Relaxed structures from a DFT study of the aqueous cleavage of the Si-O bond of Si(OH)3-OH by water (helped by H3PO4); 3 further explicit waters

They can include metastable forms and fragments. Learned potentials proposed many of the starting structures.

An intermediate (15 H, 12 O, 1 P and 1 Si atoms, singlet), relaxed in B3LYP-D4 in a continuum of water:
29
pbc="F F F"
O -0.345 1.108 0.205
Si 0.223 0.44 -1.23
O 0.808 -1.132 -1.13
O -0.001 1.171 -2.7
O 1.751 1.219 -0.965
O -2.229 -1.921 0.563
O 1.15 1.859 2.211
P 2.352 0.882 2.515
O 1.757 -0.484 3.035
O 3.053 0.583 1.14
O 3.259 1.452 3.533
O 0.415 -2.076 1.425
O -3.506 1.231 -1.947
O -1.495 -0.41 -1.461
H -1.222 0.835 0.509
H 1.776 -1.176 -1.151
H -0.755 0.888 -3.236
H 2.309 1.334 -1.747
H -2.574 -2.796 0.328
H 0.626 -1.84 0.488
H 0.549 1.59 1.445
H 1.244 -1.058 2.383
H -2.267 0.206 -1.646
H 0.746 -2.98 1.549
H 2.558 0.854 0.28
H -3.241 2.153 -1.8
H -3.782 1.2 -2.877
H -1.368 -2.091 1.011
H -1.792 -1.041 -0.732

The reactants' complex (15 H, 12 O, 1 P and 1 Si atoms, singlet), relaxed in B3LYP-D4 in a continuum of water:
29
pbc="F F F"
O 1.476 -2.154 -3.392
Si 0.96 -1.481 -1.998
O 1.719 -0.039 -1.762
O 1.367 -2.55 -0.838
O -0.658 -1.245 -2.122
O -1.356 -1.399 1.957
O 0.891 1.144 0.533
P -0.527 1.611 0.4
O -1.078 2.349 1.659
O -0.755 2.638 -0.745
O -1.497 0.4 0.073
O 1.318 -1.351 1.601
O -1.628 0.787 3.62
O 0.544 2.195 -2.909
H 1.165 -1.787 -4.233
H 1.547 0.409 -0.892
H 1.413 -2.208 0.09
H -1.076 -0.667 -1.453
H -1.81 -2.252 1.881
H 1.194 2.888 -3.105
H 1.279 -0.397 1.347
H -1.306 1.756 2.467
H -0.224 2.485 -1.614
H -2.527 0.918 3.959
H 2.018 -1.435 2.265
H -1.639 -0.09 3.169
H -0.383 -1.583 1.941
H -1.497 -0.342 0.768
H 1.072 1.398 -2.668
